Computed values

Compound & Method & Remark & Atomic adsorption energy with respect to the isolated atom (negative means binding) [eV] \\
\hline
Ru monomer on a monolayer of Ni strained pseudomorphically to Cu(111) & r2SCAN+rVV10 & this method missed its lab check on metal adatoms; the added element's arrangement is assumed & -4.789 \\